Calculated properties

Au₄CuIn in C2/m, lattice fixed to that of Au₄AgIn by r²SCAN → mean distance to the nearest neighbour 2.892 Å, mean distance from the Cu site to its 12 nearest neighbours 2.936 Å